DFT results

Formula & Case & Method & Remark & Net s spin on the atom (in its PAW sphere) [electrons] & Net p spin on the atom (in its PAW sphere) [electrons] & Net d spin on the atom (in its PAW sphere) [electrons] \\
\hline
InGaZnO$_{4}$ in a low-density amorphous state at 5.53 g/cm³ & In atom (neighbours O at 2.05, 2.18, 2.20 and 2.31 Å; nearest metal Zn at 3.04 Å; 1.93 Å from the defect) with the most spin in its sphere at an O vacancy with one H 2.4 Å away (charge 0; as H on metal; the missing O was bonded to 2 In and 1 Zn; the metals nearest to the vacant site are In at 1.9 Å, In at 2.3 Å, Zn at 2.4 Å, In at 3.2 Å and Zn at 3.3 Å) & HSE06 on r²SCAN geometries & a learned potential made the glass; this form is never the stable one in HSE06 & 0.173 & 0.098 & 0.006 \\
amorphous Ga-Zn-O with Ga:Zn = 1:1 & Ga atom (neighbours O at 1.83, 1.85, 1.93, 1.99 and 2.18 Å; nearest metal Zn at 2.94 Å; 4.87 Å from the defect) at an O vacancy holding one H (charge 0; as H on metal; the missing O was bonded to 3 Ga; nearest metals Ga at 1.9 Å, Ga at 2.0 Å, Ga at 2.4 Å, Zn at 2.9 Å and Zn at 3.4 Å) & HSE06 on r²SCAN geometries & a learned potential made the glass; it may ionize in a larger cell; this form is never the stable one in HSE06 & 0.003 & 0.001 & 0.000 \\